DFT results

ωB97M-V//ωB97X-D3(BJ) predicts that the gas-phase dissociative ionization e⁻ + GeH3Me → GeH3 + CH3⁺ + 2 e⁻ (remark: not checked against measurements) has a thermochemical threshold energy at 0 K of 13.04 eV.

scalar-relativistic r2SCAN gives a free pair of neutral potassium and cadmium atoms (lowest state found, E_int/Vnn, with Vnn the nuclear repulsion energy) (remark: not checked against measurements) a screening function (2 Å apart) of 0.000709, a screening function (2.2 Å apart) of 0.000457, a screening function (2.4 Å apart) of 0.000290, a screening function (2.6 Å apart) of 0.000169, a screening function (2.8 Å apart) of 8.58e-05 and a screening function (3 Å apart) of 3.06e-05.

r2SCAN+rVV10 gives Al/Ta co-substituted Pca2₁ ZrO2 (Al on 12.5% of cation sites, Ta on 12.5% of cation sites) (zero pressure, one Zr24Al4Ta4O64 SQS) a mean Bader charge of Al of 2.60 e, a mean Bader charge of Zr of 2.69 e, a mean Bader charge of Ta of 3.03 e and a mean Bader charge of O of -1.36 e.

rev-vdW-DF2 predicts that SiH3SiHSiH3 adsorbed on Ru/Si-terminated CsCl-type RuSi(110) (remark: this method missed its lab check; a bond is so stretched that an adsorbate may be little more than its pieces; some starts fell apart, so it may be short-lived) has a formation energy (against SiH4(g) and H2(g)) of -3.13 eV.

HSE06 on r2SCAN geometries gives 4H-SiC:Al (P63mc, [Al] = 1.3×10²¹ cm⁻³, 2.78% of C sites) (ordered array of neutral impurities on quasi-cubic (k) sites, 4 nearest-neighbor Si, pure host's r2SCAN lattice, local symmetry 3m, spin-orbit coupling neglected) (remark: not checked against measurements; another form is close in energy, and other methods may prefer it) a shift on doping of the lowest level into which the conduction band edge splits (minority spin) of 0.026 eV, a spectral weight of the lowest level into which the conduction band edge splits (minority spin) of 53 %, a shift on doping of the second-lowest level into which the conduction band edge splits (minority spin) of 0.167 eV and a spectral weight of the second-lowest level into which the conduction band edge splits (minority spin) of 41 %.

r2SCAN on r2SCAN+rVV10 geometries gives a C atom (in CH3Zn; bonded to 3 H and Zn) of reacted ZnMe2 (split into CH3Zn (on Ru) and CH3 (on Al and Ru)) on clean RuAl(110) (coverage 1.00 × 10¹⁴ cm⁻²) (remark: other products may be lower) a Bader charge of C (ground state) of -0.35 e, a Bader charge of C (with the core hole, counting its charge) of -1.15 e and an adsorbate's gain of Bader electrons with the core hole (which overstates the charge transfer) of 0.67.

ωB97M-V/C-PCM//B3LYP-D4 predicts that Ge–H bond cleavage by F⁻ in the germanium cluster model GeH2(GeH3)–H in aqueous solution (1 M etchant, +3 explicit H2O, direct reaction, no adduct formed) (remark: this method missed its lab check) has a Gibbs energy of the reactant complex relative to the separated reactants (25 °C) of 44.5 kJ/mol, a Gibbs energy of the transition state relative to the separated reactants (Ge-F forms, Ge-H breaks and H transfer, 25 °C) of 174.5 kJ/mol and a Gibbs energy of the product complex relative to the separated reactants (25 °C) of 51.8 kJ/mol.

rev-vdW-DF2//r2SCAN+rVV10 gives the reaction MoO2Cl2 → MoO2Cl* + Cl* at a full inhibitor layer of 1-hexyne (bound by BuCCH → C6H9* + ½ H2; 5.6 per nm²) on clean TiN(100) (A = 1.78 nm² per cell) (remark: not checked against measurements; from a constrained structure, not a true saddle; the top may be a constrained point on the way into the layer) a transition-state energy (relative to the separated reactants) of 0.30 eV and a shift of the transition-state energy by the inhibitor (inhibited less uninhibited surface, each at its best site) of 3.55 eV.

r2SCAN meta-GGA gives Al/Pd-terminated B20 PdAl(100) with a flat, clean surface (cut with its top layer 0.96 Å above the next (Al/Pd) layer, primitive surface cell) a relaxation of the top interlayer spacing (negative if it contracts) of -21.0 %.

transition-state theory on optB88-vdW//r2SCAN+rVV10 (no better than guessing on published processes) gives the initial uptake of bis(ethylbenzene)molybdenum after the inhibitor pyridine (100 Pa; a full layer wherever it stays) on bare TiN(100) versus amorphous SiO2 with 4.1 OH per nm² (precursor at 10 Pa) (remark: r2SCAN+rVV10 missed its lab check on sticking probabilities; first steps on ideal surfaces, not a film's selectivity; one patch of a glass that a learned potential made; the limits are for a further step that takes 1 s or no time; the slab has a lower form; this approach missed its lab check on selectivity; uptake on SiO2 is rough; uptake on TiN(100) is rough) a lower limit of log10 of the uptake rate on TiN(100) over that on SiO2 (150 °C) of -26.2, a lower limit of log10 of the uptake rate on TiN(100) over that on SiO2 (250 °C) of -20.3, a lower limit of log10 of the uptake rate on TiN(100) over that on SiO2 (350 °C) of -17.0, a upper limit of log10 of the uptake rate on TiN(100) over that on SiO2 (150 °C) of -23.0, a upper limit of log10 of the uptake rate on TiN(100) over that on SiO2 (250 °C) of -16.0 and a upper limit of log10 of the uptake rate on TiN(100) over that on SiO2 (350 °C) of -11.2.

scalar-relativistic r2SCAN gives a free pair of neutral fluorine and vanadium atoms (lowest state found, a positive value means V is the positive end of the dipole) a dipole moment (0.125 Å apart) of -1.02 D, a dipole moment (0.15 Å apart) of -0.97 D, a dipole moment (0.2 Å apart) of -1.50 D, a dipole moment (0.25 Å apart) of 1.72 D, a dipole moment (0.3 Å apart) of 2.14 D and a dipole moment (0.35 Å apart) of 2.09 D.

ωB97X-D3(BJ) predicts that gaseous Ta(vinyl)Cl4⁻ (doublet, anion of: tetrachloro(vinyl)tantalum) has a Ta-C distance (center to ligand) of 2.120 Å, a shortest Ta-Cl distance (center to ligand) of 2.344 Å, a longest Ta-Cl distance (center to ligand) of 2.417 Å, a smallest C-Ta-Cl angle of 88 degrees, a largest C-Ta-Cl angle of 114 degrees and a smallest Cl-Ta-Cl angle of 89 degrees.